DFT results

compound & space group & theory & remark & result \\
\hline
PbOsF$_6$ & #2 & DFT-r2SCAN & - & m$_e$* 32.00 m₀ \\
In$_6$TeO$_{12}$ & #148 & DFT-r2SCAN & - & energy separation between the two highest valence bands 0.00 eV \\
CsAmCdPo3 & Cmcm & r2SCAN+rVV10 & - & average Bader volume per Cs atom 39.8 Å³; average Bader volume per Am atom 24.1 Å³; average Bader volume per Cd atom 24.3 Å³; average Bader volume per Po atom 50.5 Å³ \\
CuC$_2$N$_8$·H$_2$O & #15 & DFT-HSE06 & - & computed band gap 4.39 eV \\
Ca4RuN4 & P-1 & r2SCAN+SOC & - & SOC-induced valence-band spin splitting 0.00 meV; α (VB spin splitting) 0.00 eV Å; CB spin splitting 0.00 meV; spin-splitting coefficient α$_{CB}$ 0.00 eV Å \\
ErPdZn & #189 & DFT-r2SCAN & metallic, and in good metals electrons carry most of the heat & bulk modulus divided by modulus of rigidity 3.92; longitudinal elastic wave velocity (v$_l$) 3.70 km s⁻¹; transverse sound velocity 1.61 km s⁻¹; average sound velocity 1.82 km s⁻¹; Debye temperature 203 K; κ$_L$,min 0.54 W/m-K \\
Sr$_2$FeO$_4$ & #14 & r2SCAN+U & - & DOS effective mass m$_d$* of the conduction band 10 m₀; effective DOS N$_c$ (T = 300 K) 8.2e+20 cm⁻³; energy offset of the next same-spin conduction band 0.00 eV; hole effective mass 15 m₀; valence-band density-of-states effective mass 10 m₀; valence band effective density of states N$_v$ at 300 K 8.3e+20 cm⁻³ \\
Rb2Yb2SbAs & P4mm & r2SCAN+rVV10 & - & conduction-band effective mass parallel to the ab plane 1.2 m₀; electron effective mass along c 0.46 m₀ \\
BaCuSn$_3$ & #107 & DFT-r2SCAN & - & unscreened intraband plasma energy 4.71 eV; minimum Drude plasma frequency over polarization directions 2.14 eV; lowest plasmon energy 11.66 eV; −Re(ε)/Im(ε) at a wavelength of 633 nm 0.12; solar absorptance of an opaque sample 38 %; visible light transmission (VLT) through a 10 nm film 21 % \\
Y$_6$Zn$_2$Sn & #71 & DFT-r2SCAN & - & formation enthalpy -0.38 eV/atom \\
AuZnAl & #70 & DFT-r2SCAN & - & G-modulus 17.6 GPa; elastic modulus 50.1 GPa; Poisson's ratio 0.42; density 8.83 g/cm^3; inverse volume compressibility 105 GPa; elastic anisotropy index Aᵁ 0.59 \\
Cs2PdPu3O12 & C2/m & DFT-r2SCAN & - & formation enthalpy -2.21 eV/atom \\
CuBe$_2$GaS$_4$ & #121 & DFT-r2SCAN & - & r²SCAN bandgap excluding SOC 2.48 eV \\
cesium cadmium nitrite & #146 & r2SCAN shifted to the HSE06 gap & - & long-wavelength refractive index 1.72; high-frequency dielectric constant 2.95; refractive index at a wavelength of 589 nm 1.75; optical anisotropy Δn in the long-wavelength limit 0.011; double refraction for 589 nm light 0.010; ν$_d$ 32 \\
gamma-sodium ferrite & - & r2SCAN+U & - & Fe 3d orbital occupancy per atom 5.7; DOS-weighted average of E − E$_{VBM}$ over occupied Fe 3d states -4.61 eV; O 2p orbital occupancy per atom 5.2; DOS-weighted average of E − E$_{VBM}$ over occupied O 2p states -2.08 eV \\
potassium lanthanum praseodymium sulfide K3La2PrS6 & C2/m & r2SCAN+rVV10 & - & hole effective mass along b 1.1 m₀; effective hole mass 23° away from the [101] direction 1.2 m₀; effective hole mass 18° away from the [10$\bar{1}$] direction 3.7 m₀ \\